Calculations on substitutional rhenium on the tungsten site in Al$_{2}$WTi$_{3}$ in #123 (1 of 4 replaced) with optB88-vdW yield a density of states within about 0.4 eV of the Fermi level of 0.749 states/eV per atom. Calculations on a neutral ytterbium-site vacancy in RuYb$_{2}$H$_{6}$ in #225 (36-atom host supercell, chemical potentials taken from the elemental phases) with r²SCAN yield a defect formation energy of 7.53 eV. With optB86b-vdW+SOC, we obtain for a (100) film of MnAl (about 8 Å thick (on the ordered crystal's own axes), with Ga for the outermost Al) a net moment of 1.23 μB per atom. With PBEsol, we obtain for the (0 1 0) facet of SnCdPbTe$_{3}$ in #44 (9.4 Å slab) a surface energy of 0.26 J/m². Calculations on the (101) surface of Ga6Sn in P4/nbm (9.4 Å film) with r²SCAN yield a density of states within about 0.2 eV of the Fermi level of 0.408 states/eV per atom. With MACE-MPA-0 (machine-learned potential), we obtain for W3Mo4 in C2/m a lowest optical phonon at the zone centre (negative if imaginary) of 100.4 cm⁻¹. With PBEsol, we obtain for tetragonal VNbGe2Sb2 in P4mm, #99 a volume of 17.8 Å³ per atom. With r²SCAN, we obtain for Zr substituting for Ti in Ti2PdZn in I4/mmm (1 in 18) a density of states within about 0.4 eV of the Fermi level of 1.079 states/eV per atom. Calculations on a neutral silver self-interstitial in SnIn$_{2}$AgSr in #107 (25-atom host supercell, chemical potentials taken from the elemental phases) with PET-OMat-S (machine-learned potential) yield a defect formation energy of 1.03 eV. Calculations on substitutional chlorine on the sulfur site (next to 2 Cd and 2 Mg) in Cd$_{3}$MgS$_{4}$ in #115 (1 of 16 replaced) with r²SCAN yield a lattice constant a of 4.153 Å, a lattice constant c of 11.68 Å, a mean distance from the doped site to its 4 nearest neighbours of 2.719 Å and a change in volume per atom of 1.903 %. With PET-OMAD-S (machine-learned potential), we obtain for neutral antisite copper on the palladium sublattice (8-fold site) in Cu$_{2}$AgPd$_{3}$ in #123 (24-atom host supercell, chemical potentials taken from the elemental phases) a defect formation energy of 0.03 eV. Calculations on the (11$\bar{2}$0) facet of ZrCaO$_{3}$ in #161 (5.6 Å slab) with MS1 (remark: doubtful: it includes the strain energy of another functional's geometry) yield a surface energy of 1.11 J/m². Calculations on Co$_{4}$RhTi$_{5}$ in #123 with SevenNet-l3i5 (machine-learned potential) yield a shear modulus (Hill average) of 33.11 GPa, a Young's modulus (Hill average) of 93.33 GPa, an elastic constant C11 of 206.8 GPa, an elastic constant C12 of 152.6 GPa, an elastic constant C13 of 155.6 GPa and an elastic constant C33 of 204.2 GPa. With PET-OMAD-S (machine-learned potential), we obtain for substitutional lead on the thallium site in Tl$_{2}$AgPdCl$_{6}$ in #225 (1 of 8 replaced) a substitution energy of -0.03 eV. Calculations on a neutral germanium-site vacancy (site 4 of 5) in SnGe$_{11}$ in #21 (24-atom supercell, Sn-rich conditions) with revTPSS (remark: doubtful: it includes the strain energy of another functional's geometry) yield a defect formation energy of 2.04 eV. With PBEsol, we obtain for a neutral tellurium self-interstitial in SnGe$_{4}$Se$_{4}$Te in #8 (30-atom host supercell, chemical potentials taken from the elemental phases) a defect formation energy of 2.10 eV.